With r2SCAN meta-GGA, we obtain for Au solute atom at the [001] symmetric tilt Σ5 (210) grain boundary in face-centred cubic Cu (substitutional at a Cu site 1.7 Å from the GB plane, one solute per 0.86 nm²) (remark: this method missed its lab check) a segregation energy from a substitutional site in bulk Cu (negative if bound) of -0.31 eV.